First-principles data

Crystal; Space group; System; Functional; Remark; Result
molybdenum (Mo); Im-3m, #229; isolated 0.73 nm thick (111) slab, slab of 8 atomic layers, ordered N adlayer (5.8 atoms/nm²) on the top surface; RPBE on rescaled r2SCAN geometries; this method missed its lab check on elements' work functions; average work function of the top and bottom surfaces 3.87 eV
Cl(ads) layer on Ni/Si-terminated NiSi(010) (unit cell with b < a < c); -; supercell area of 1.16 nm²; rev-vdW-DF2; at best metastable in rev-vdW-DF2; "work function Φ at 13.9 nm⁻² 5.65 eV; average net Bader charge on each adsorbate at 13.9 nm^-2 -0.53 e"
F-covered Al(111) at a coverage of 29.0 F atoms/nm², starting from the clean surface; -; 0.83 nm² supercell; rev-vdW-DF2//r2SCAN+rVV10; "a rebuilt layer, which a real surface needn't reach; r2SCAN+rVV10 missed its lab check on level shifts"; "work function 4.13 eV; work function change relative to the unmodified surface -0.11 eV"
scandium trialuminide (Al3Sc); Pm-3m, #221; isolated 0.24 nm thick (111) slab, thickness of 1 atomic plane; PBEsol on rescaled r2SCAN geometries; this method missed its lab check on elements' work functions; work function 4.24 eV
pseudomorphic Pd on Pt(110); -; 2 monolayers; r2SCAN+rVV10; "the program warned about an electronic state; the slab's magnetism may be an artefact"; "work function 4.70 eV; shortest adlayer–Pt(substrate) interatomic distance, first adlayer 2.79 Å; average Bader charge of the first-layer atoms 0.07 e; absolute value of the Hirshfeld-projected spin moment per atom, top layer 0.35 Bohr magnetons; surface-layer d-band centre with respect to the Fermi level -1.82 eV"
adlayer of RhCp on Rh(211); -; supercell area of 1.07 nm²; rev-vdW-DF2; -; "work function Φ at 0.9 nm⁻² 4.34 eV; average net Bader charge on each adsorbate at 0.9 nm^-2 0.22 e; work function Φ at 1.9 nm⁻² 3.95 eV; average net Bader charge on each adsorbate at 1.9 nm^-2 0.15 e; work function Φ at 2.8 nm⁻² 3.73 eV; average net Bader charge on each adsorbate at 2.8 nm^-2 0.00 e"
F adsorbed on clean TiN(100), coverage 22.4 nm⁻²; -; 0.71 nm² supercell; r2SCAN+rVV10; "a rebuilt layer, which a real surface needn't reach; the slab may be too thin"; "work function 7.62 eV; work function change relative to the unmodified surface 4.82 eV"
S-covered Ru(0001) at a coverage of 5.3 S atoms/nm², starting from the clean surface; -; 0.76 nm² supercell; RPBE//r2SCAN+rVV10; r2SCAN+rVV10 missed its lab check on level shifts; "work function 5.21 eV; work function change relative to the unmodified surface 0.41 eV"
H-covered tetragonal MoSi2(112) surface with Si termination (atomic H adlayer); -; supercell area of 1.24 nm²; rev-vdW-DF2; "the surface itself rearranges; at best metastable in rev-vdW-DF2; may be far too high, as forms that rebuild the surface were set aside"; "work function Φ at 23.4 nm⁻² 4.32 eV; average net Bader charge on each adsorbate at 23.4 nm^-2 -0.55 e"
one Ga atom on free-standing graphene with a six-atom hole (one ring); -; where it lands, in a periodic sheet of 66 atoms; r2SCAN+rVV10; -; adatom-side work function 4.36 eV
one strontium atom on free-standing graphene with a single carbon vacancy whose 3 rim atoms are replaced by nitrogen; -; relaxed adsorbed position, 71 atoms per periodic cell of the sheet; r2SCAN+rVV10; -; adatom-side work function 2.24 eV
pseudomorphic Fe film on V(100); -; 3-monolayer film; r2SCAN+rVV10; "the program warned about an electronic state; the slab's magnetism may be an artefact"; "work function 3.92 eV; minimum interatomic distance between the first monolayer and substrate V 2.51 Å; average Bader charge of the first-layer atoms -0.41 e; absolute value of the Hirshfeld-projected spin moment per atom, top layer 3.22 Bohr magnetons; surface-layer d-band centre with respect to the Fermi level -1.41 eV"
pseudomorphic Al film on Ir(111); -; 1 ML; r2SCAN+rVV10; -; "work function 4.55 eV; shortest adlayer–Ir(substrate) interatomic distance, first adlayer 2.61 Å; average Bader charge of the first-layer atoms 1.13 e; absolute value of the Hirshfeld-projected spin moment per atom, top layer 0.00 Bohr magnetons"
zirconium nitride (ZrN); Fm-3m, #225; free-standing [110] NW (diameter 0.61 nm), 8 atoms per unit cell, composition Zr4N4; r2SCAN; "this method missed its lab check on elements' work functions; magnetic here, unlike the bulk, perhaps spuriously"; work function 3.18 eV
cobalt disilicide (CoSi2); Fm-3m, #225; isolated 1.84 nm thick (111) slab, 18 atomic layers, Si termination top and bottom, bulk-truncated d12(Si–Co) = 0.77 Å, ordered O adatoms (8.2 nm⁻²) on the top face only; r2SCAN; this method missed its lab check on elements' work functions; average work function of the top and bottom surfaces 6.18 eV
cobalt (Co); P6_3/mmc, #194; free-standing [10-10] NW (diameter 0.43 nm), 6 atoms per unit cell; PBEsol; this method missed its lab check on elements' work functions; work function 4.16 eV
pseudomorphic Co on bare TiN(111), ending in Ti; -; 2 monolayers; r2SCAN+rVV10; the slab's magnetism may be an artefact; "work function 4.03 eV; shortest adlayer–Ti(substrate) interatomic distance, first adlayer 2.61 Å; average Bader charge of the first-layer atoms -0.58 e; absolute value of the Hirshfeld-projected spin moment per atom, top layer 2.17 Bohr magnetons; surface-layer d-band centre with respect to the Fermi level -1.97 eV"
NH3 adlayer on Si-terminated NiSi2(111); -; supercell area of 1.15 nm²; rev-vdW-DF2; -; "work function Φ at 5.2 nm⁻² 2.23 eV; average net Bader charge on each adsorbate at 5.2 nm^-2 -0.15 e"
Ru2Si; Pnma, #62; isolated 0.44 nm thick (100) slab, 10 atomic planes, both surfaces ending in Ru 0.18 Å above the adjacent Si plane as cut; PBEsol on rescaled r2SCAN geometries; this method missed its lab check on elements' work functions; work function 4.60 eV
Cl adsorbed on clean NiAl(110), coverage 17.3 nm⁻²; -; 0.92 nm² supercell; rev-vdW-DF2//r2SCAN+rVV10; "a rebuilt layer, which a real surface needn't reach; r2SCAN+rVV10 missed its lab check on level shifts"; "work function 6.45 eV; work function change relative to the unmodified surface 1.56 eV"
Cl-covered Pt(110) at a coverage of 13.8 Cl atoms/nm², starting from the clean surface; -; 0.87 nm² supercell; rev-vdW-DF2//r2SCAN+rVV10; "a rebuilt layer, which a real surface needn't reach; its electronic state is in doubt; r2SCAN+rVV10 missed its lab check on level shifts; r2SCAN+rVV10's magnetism here may be an artefact"; "work function 7.29 eV; work function change relative to the unmodified surface 1.72 eV"
Ir(111) bearing a layer of Ir adatoms; -; supercell area of 1.03 nm²; rev-vdW-DF2; lies above a mixture of thinner and denser layers in rev-vdW-DF2; "work function Φ at 9.7 nm⁻² 5.45 eV; average net Bader charge on each adsorbate at 9.7 nm^-2 -0.06 e; work function Φ at 11.6 nm⁻² 5.54 eV; average net Bader charge on each adsorbate at 11.6 nm^-2 -0.06 e; work function Φ at 13.6 nm⁻² 5.61 eV; average net Bader charge on each adsorbate at 13.6 nm^-2 -0.06 e"
N(CH3)3 on Cu(111); -; supercell area of 0.9 nm²; rev-vdW-DF2; -; "work function Φ at 1.1 nm⁻² 3.91 eV; average net Bader charge on each adsorbate at 1.1 nm^-2 0.05 e; work function Φ at 2.2 nm⁻² 3.36 eV; average net Bader charge on each adsorbate at 2.2 nm^-2 0.01 e"
acac adlayer/RhAl(110) (Al/Rh termination); -; 1.77 nm² cell, acac: acetylacetonate; rev-vdW-DF2; -; "work function Φ at 0.6 nm⁻² 4.40 eV; average net Bader charge on each adsorbate at 0.6 nm^-2 -1.10 e; work function Φ at 1.1 nm⁻² 3.90 eV; average net Bader charge on each adsorbate at 1.1 nm^-2 -1.05 e; work function Φ at 1.7 nm⁻² 3.56 eV; average net Bader charge on each adsorbate at 1.7 nm^-2 -0.98 e"
an adlayer of Me-amd on Si-terminated MnP-type RhSi(011) (axes b < a < c); -; 1.58 nm² cell, Me-amd: N,N'-dimethylacetamidinate; rev-vdW-DF2; a forced packing, past saturation; "work function Φ at 5.1 nm⁻² 4.79 eV; average net Bader charge on each adsorbate at 5.1 nm^-2 -0.73 e"
an adlayer of atomic N on Ru/Si-terminated CsCl-type RuSi(110); -; 0.97 nm² cell; rev-vdW-DF2; lies above a mixture of thinner and denser layers in rev-vdW-DF2; "work function Φ at 4.1 nm⁻² 5.36 eV; average net Bader charge on each adsorbate at 4.1 nm^-2 -1.60 e"
SiCl-covered Si-terminated PtSi(011) (cell axes b < a < c); -; supercell area of 1.58 nm²; rev-vdW-DF2; "the surface itself rearranges; at best metastable in rev-vdW-DF2"; "work function Φ at 10.1 nm⁻² 5.37 eV; average net Bader charge on each adsorbate at 10.1 nm^-2 0.23 e"
Cd adatom on porous free-standing graphene lacking one six-atom ring, the 6 dangling-bond edge atoms each capped by one H; -; relaxed adsorbed position, 72 atoms per periodic cell of the sheet; r2SCAN+rVV10; -; adatom-side work function 4.22 eV
cubic-phase TaN (100) surface, bare before adsorption, with 15.6 × 10¹⁴ F atoms/cm² adsorbed; -; 0.77 nm² supercell; rev-vdW-DF2//r2SCAN+rVV10; "a rebuilt layer, which a real surface needn't reach; r2SCAN+rVV10's magnetism here may be an artefact; the slab may be too thin; the starting surface has a lower form"; "work function 5.46 eV; work function change relative to the unmodified surface 1.95 eV"
pseudomorphic Nb film on Pd(111); -; 3-monolayer film; r2SCAN+rVV10; the slab's magnetism may be an artefact; "work function 5.16 eV; shortest adlayer–Pd(substrate) interatomic distance, first adlayer 2.75 Å; average Bader charge of the first-layer atoms 0.38 e; absolute value of the Hirshfeld-projected spin moment per atom, top layer 0.00 Bohr magnetons; surface-layer d-band centre with respect to the Fermi level 0.83 eV"
pseudomorphic V on bare ZrN(100); -; 3 monolayers; r2SCAN+rVV10; -; "work function 3.72 eV; shortest adlayer–N(substrate) interatomic distance, first adlayer 2.01 Å; average Bader charge of the first-layer atoms 0.18 e; absolute value of the Hirshfeld-projected spin moment per atom, top layer 2.17 Bohr magnetons; surface-layer d-band centre with respect to the Fermi level 0.87 eV"
pseudomorphic Os film on Ag(100); -; 1 ML; r2SCAN+rVV10; -; "work function 5.09 eV; shortest adlayer–Ag(substrate) interatomic distance, first adlayer 2.83 Å; average Bader charge of the first-layer atoms -0.05 e; absolute value of the Hirshfeld-projected spin moment per atom, top layer 2.01 Bohr magnetons; surface-layer d-band centre with respect to the Fermi level -0.98 eV"